DFT results

| Formula | Space group | System | Theory | Remark | Phonon-limited resistivity at 300 K [μΩ cm] |
|---|---|---|---|---|---|
| YAuZn2Ge | I4mm | - | r2SCAN | - | 21.9 |
| trigonal intermetallic Pt3In2Cu | P-3m1 | in the unit cell of Pt3Ag2Cu | PBEsol | - | 9.0 |
| orthorhombic intermetallic Sc2Pd2Zn | Immm | in the unit cell of Sc2Ni2Zn | PBEsol | - | 22.4 |
| tetragonal intermetallic Sr4IrAu | P4/mmm | - | r2SCAN | doubtful | 31.6 |